DFT results

ordered W<sub>0.25</sub>Mo<sub>0.75</sub>Se<sub>2</sub> (P-6m2), neutral vacancy on the Mo sublattice (site 2 of 2), 36 atoms per supercell by PBE+D3(BJ) (remark: doubtful: the moment doesn't fit the electron count, so bands are partly filled on this k-mesh) -> net spin moment of the cell 0.734 μB, largest spin moment on one atom 0.113 μB